Computed values

hexagonal PuH3 (P63/mmc) by r2SCAN => abs(m_spin) on Pu (SOC) 3.92 μ_B
MnAuO3 (P21/m) by r2SCAN+U => abs(m_spin) on Mn (SOC) 3.29 μ_B
Li3U2HfS6 (C2/m) by r2SCAN => abs(m_spin) on U (SOC) 2.23 μ_B
K3Re2NCl10 (I4/mmm) by r2SCAN+rVV10 => abs(m_spin) on Re (SOC) 0.76 μ_B, abs(m_spin) on N (SOC) 0.27 μ_B